DFT results

HgO2Zn (space group I-42d) (at the lattice parameters of CdZnO2) was studied in HSE06, where its calculated VBM–CBM gap equals 0.3 eV.

Al3As3GaP (space group Cm) was studied in HSE06, where its calculated VBM–CBM gap equals 2.1 eV.

CaGePt (space group Imm2) was studied in HSE06, where its calculated VBM–CBM gap equals 0.0 eV.

Within DD-r2SCANH, BO3PSr3 (space group P63/mmc) is found to have a calculated VBM–CBM gap of 3.8 eV.

Within HSE06+D3(BJ), AsF4O4P3 (space group P1) (remark: doubtful: it relaxed to a cell whose proportions differ from the given one's by over 8%) is found to have a calculated VBM–CBM gap of 5.2 eV.

Hf2Si2TiZr (space group Fmm2) was studied in HSE06, where its calculated VBM–CBM gap equals 0.0 eV.

K3NaO8W2 (space group P-3m1) was studied in WC, where its calculated VBM–CBM gap equals 4.8 eV.

Within HSE06, CaZn3SeTe3 (space group R3m) (+0.8% biaxial strain in the (0001) plane) is found to have a calculated VBM–CBM gap of 2.2 eV.

Within MS0, Au6CaPd (space group I4/mmm) is found to have a calculated VBM–CBM gap of 0.0 eV.

Within HSE06, Cs2S2Se2SrZn2 (space group C2/m) is found to have a calculated VBM–CBM gap of 3.2 eV.

Bi2GeTe4 (space group R-3m) (under 1.5 GPa) was studied in LDA, where its calculated VBM–CBM gap equals 0.3 eV. As measured, Bi2GeTe4 (R-3m) at ambient pressure has a band gap of 0.2 eV (0 K).

Cs3HO4S (space group P-43m) was studied in mBEEF, where its calculated VBM–CBM gap equals 3.3 eV.

Within MGGAC, InLi2Se4Y (space group P2/m) is found to have a calculated VBM–CBM gap of 1.6 eV.

Cl5CuFr2 (space group P4/mmm) was studied in HSE06, where its calculated VBM–CBM gap equals 0.0 eV.

Ge3Y (space group Cmcm) (uniaxial strain ∥ [010]: +2%, transverse dimensions constant) was studied in HSE06, where its calculated VBM–CBM gap equals 0.0 eV.

BaRhAu2 (space group R-3m) was studied in BEEF-vdW, where its calculated VBM–CBM gap equals 0.0 eV.